compound & symmetry & system & theory & remark & isotropic ¹³C hyperfine coupling a [MHz] & axial ¹³C hyperfine coupling b (A∥ = a + 2b) [MHz] & net spin on the atom (in its Voronoi cell) [electrons] \\
\hline
4H-silicon carbide & - & beryllium substituting for silicon next to boron substituting for silicon (BeSi–BSi), 4H polytype, charge 0, spin 1/2, on the hexagonal site of Si and the hexagonal site of Si, about C1 symmetry, nucleus: C with 1 Be at 1.81 Å and 3 Si at 1.86 Å, 3.07 Å from the atom with the most spin & PBEsol on HSE06 geometries & the cell is far too small for this state & 3.32 & 4.22 & 0.040 \\
carbon & Fd3̄m & gold at a substitutional site (AuC), charge -2, spin 1/2, about Cs symmetry, nucleus: C with 4 C at 1.49 to 1.57 Å, 1.49 Å from the atom with the most spin, mean of 2 alike & DD-PBE0 on HSE06 geometries & - & -16.5 & -0.49 & -0.001 \\